First-principles data

Task: estimate the r²SCAN+rVV10 result for the (01-12) facet of indium telluride (In2Te) (P-3m1).
Answer: surface energy 0.44 J/m2

Q: What does r2SCAN give for a CrZr15O7N17(01-1) slab (P1)?
A: The surface energy is 1.62 J/m2.

Q: What does r²SCAN+rVV10 give for the (001) facet of nickel silicide (NiSi3) (P21/m) (treated as non-magnetic)?
A: The surface energy is 1.11 J/m2.

Task: estimate the PBEsol result for the (331) facet of YPt4Zn intermetallic (F-43m).
Answer: surface energy 1.72 J/m2